DFT results

According to r²SCAN+rVV10, a free-standing (001) film of 6 cation layers cut from polar orthorhombic (Pca21) Hf0.5Zr0.5O2 (polar axis c, Hf and Zr in alternate planes, with 1 HCl taken up on each face per 26 Å² cell, faces named by its polarization as cut) (remark: not checked against measurements; the film left that phase as it relaxed, and what it became depends on the search; sensitive to the arrangement of H; the k-mesh can miss a band edge) has an ionisation energy (polarization's positive face) of 8.34 eV, an ionisation energy (polarization's negative face) of 8.33 eV, an electron affinity (polarization's positive face) of 4.29 eV, an electron affinity (polarization's negative face) of 4.29 eV and a calculated band gap (counting any surface states) of 4.04 eV.